Calculations on MgCp2 adsorbed on hydroxylated monoclinic HfO2(-111), with 2.3 terminal OH and 2.3 bridging OH per nm² (coverage 0.76 per nm², intact) with RPBE-D3//r2SCAN+rVV10 (remark: not checked against measurements; partly dissociated, with a bond stretched by over 18%) yield an adsorption energy (negative if bound) of -1.41 eV.
Calculations on Ti(CH$_{3}$)Cl$_{3}$ adsorbed on C49 TiSi$_{2}$(021) with Si termination (a < c < b setting) with rev-vdW-DF2 (remark: this method missed its lab check) yield an adsorption energy (negative if bound) of -0.45 eV and a formation energy (against Ti(s), CH4(g), HCl(g) and H2(g)) of -3.38 eV.
Calculations on AlCl3 adsorbed on α-cristobalite SiO2(101) with 4.9 NH2 per nm² (coverage 0.61 per nm², intact) with rev-vdW-DF2//r2SCAN+rVV10 (remark: not checked against measurements; counts from the monomer, though the vapour can be largely dimers; the surface is metastable, as it has a lower form) yield an adsorption energy (negative if bound) of -2.15 eV.
Calculations on N$_{2}$H$_{4}$ adsorbed on amorphous Al$_{2}$O$_{3}$ with 7.2 F per nm² (molecular adsorbate, areal density 0.90 nm⁻²) with RPBE-D3//r2SCAN+rVV10 (remark: not checked against measurements; one small patch, and a learned potential made the glass; the surface is metastable, as it has a lower form) yield an adsorption energy (negative if bound) of -1.71 eV.